Simulation summary

amorphous-phase InGaZnO4, O atom (bonded to 1 In, 1 Ga and 2 Zn; 3.25 Å from the defect) at interstitial H (charge -1; as a hydroxyl; nearest metals In at 2.5 Å, Ga at 2.6 Å, Ga at 2.7 Å, In at 2.8 Å and Ga at 2.9 Å) | r²SCAN (remark: not checked against measurements; a learned potential made the glass; metals trap two of the electrons, and in HSE06 such forms are almost never as stable as charge +1; without the cell's charged background, about 0.2 eV higher per unit of positive charge; with the core hole its sign may differ) | O 1s binding energy shift in the initial-state approximation, relative to the O mean in the pristine film: 0.00 eV | ΔE_B(O 1s, initial state) with respect to the same site in the defect-free cell: -0.03 eV